crystal; symmetry; system; theory; result
Pd2Te; Pnma; (011) surface; r²SCAN; surface energy per unit area 0.46 J/m^2
Tm3B5O12; Pmna; -; PBEsol; "pressure derivative of the highest zone-centre vibrational frequency 4.27 cm⁻¹ per GPa; mode Grüneisen parameter of the highest-frequency zone-center phonon 0.75; pressure slope dν/dP of the highest-wavenumber Raman band 4.00 cm⁻¹ per GPa; γ_min for Γ-point modes with ω > 50 cm⁻¹ 0.42; bulk modulus K under hydrostatic loading 204 GPa; frequency of the highest optical mode at q = 0 neglecting LO–TO splitting 1158 cm⁻¹"